Computed values

KAlTe2 [I4/mcm] | DFT-PBEsol | volume: 31.2 Å³ per atom
Sc3Al2InN6 [P31m] | DFT-PBEsol | mean electron effective mass: 0.30 electron masses